At the HSE06 level, a defect pair of a missing oxygen atom and zirconium substituting for hafnium (VO–ZrHf) in ferroelectric orthorhombic HfO2 (charge -1, spin 1/2, on the O site with 4 Hf at a mean 2.18 Å, about C1 symmetry, nucleus: Hf with 6 O at 2.04 to 2.22 Å, 3.36 Å from the atom with the most spin) (remark: hardly checked against measurements for such a metal; the electron may be partly the host's own; the orbital term is left out, and may be large; the isotropic part lacks core polarization) shows a principal ¹⁷⁷Hf hyperfine value (smallest in size) of 54.3 MHz, a principal ¹⁷⁷Hf hyperfine value (middle in size) of 58.8 MHz and a principal ¹⁷⁷Hf hyperfine value (largest in size) of 72.6 MHz.

At the HSE06 level, Hf on Y's site next to a vacancy of O in cubic Y2O3 (Ia-3) (charge 0, spin 1/2, on the Y site with 6 O at a mean 2.28 Å, about C1 symmetry, nucleus: Hf with 5 O at 2.06 to 2.23 Å, part of the defect, 4.1 Å from the atom with the most spin) (remark: hardly checked against measurements for such a metal; the isotropic part lacks core polarization) shows a principal ¹⁷⁷Hf hyperfine value (smallest in size) of 49.1 MHz, a principal ¹⁷⁷Hf hyperfine value (middle in size) of 51.8 MHz and a principal ¹⁷⁷Hf hyperfine value (largest in size) of 56.0 MHz.

At the HSE06 level, a defect pair of sulfur substituting for oxygen and hafnium substituting for silicon (SO–HfSi) in α-quartz O2Si (P3_221, No. 154) (charge +1, spin 1/2, about C1 symmetry, nucleus: Hf with 5 O at 1.89 to 2.54 Å and 1 S at 2.74 Å, part of the defect, 2.74 Å from the atom with the most spin) (remark: the isotropic part lacks core polarization) shows a principal ¹⁷⁷Hf hyperfine value (smallest in size) of -15.8 MHz, a principal ¹⁷⁷Hf hyperfine value (middle in size) of -15.8 MHz and a principal ¹⁷⁷Hf hyperfine value (largest in size) of -17.0 MHz.